{"compound": "GaAlAsSb", "space_group": "P3m1", "method": "MACE-MPA-0 (machine-learned potential)", "bulk elastic modulus [GPa]": 56}
{"compound": "MgZnSnGeO6", "space_group": "R3", "method": "PBEsol", "bulk elastic modulus [GPa]": 166}
{"compound": "Ga5AlN6", "space_group": "R3", "system": "O substituting for N (site 4 of 4), 16.7% O", "method": "r2SCANh", "remark": "doubtful", "net spin magnetization integrated over the cell [Bohr magnetons]": 0.111, "maximum site-projected spin moment [Bohr magnetons]": 0.013}
{"compound": "InGaTe2", "space_group": "I222", "method": "LDA", "V/N [Å³ per atom]": 28.2}
{"compound": "Cd8SSeTe6", "space_group": "Pmm2", "method": "MACE-MPA-0+D3(BJ) (machine-learned potential)", "bulk elastic modulus [GPa]": 42}
{"compound": "(110)-oriented PbTe surface", "space_group": "Fm-3m", "system": "18.1 Å thin film", "method": "PBE", "CBM depth below vacuum [eV]": 3.98, "experiment": "PbTe (Fm-3m): electron affinity 4.7 eV"}
{"compound": "Sb2Se2Te", "space_group": "R3m", "system": "freestanding sheet, N = 2 layers", "method": "LDA", "remark": "doubtful", "ionization potential [eV]": 5.66}
{"compound": "Y2Ru3Co", "space_group": "R-3m", "system": "neutral Y vacancy, relative to the pure elements, supercell of 24 atoms", "method": "MACE-MPA-0 (machine-learned potential)", "ΔE_f [eV]": 3.25}
{"compound": "Pb2ZrTiO6", "space_group": "P4mm", "system": "neutral O vacancy (next to 1 Ti), relative to the pure elements, supercell of 30 atoms", "method": "PBE", "ΔE_f [eV]": 4.66}
{"compound": "9R-ZnS", "space_group": "R3m", "system": "(11-20) surface, 5.8 Å film", "method": "PBE", "mean distance to the closest neighbouring atom [Å]": 2.292, "film thickness t from the outermost nuclear positions [Å]": 4.107, "minimum distance between any two atoms [Å]": 2.261}
{"compound": "Cd2SeS", "space_group": "P-4m2", "method": "r2SCAN", "ΔH_mix relative to CdSe (F-43m) and CdS (F-43m) [meV atom⁻¹]": 5.624}
{"compound": "Ge2As2Te5", "space_group": "P-3m1", "system": "Al incorporated on the Ge sublattice, 1 in every 8 substituted", "method": "rev-vdW-DF2", "lattice parameter a [Å]": 4.141, "unit-cell parameter c [Å]": 16.62, "average of the 6 shortest interatomic distances from the doping site [Å]": 2.888, "lattice volume change on a per-atom basis [%]": -0.699}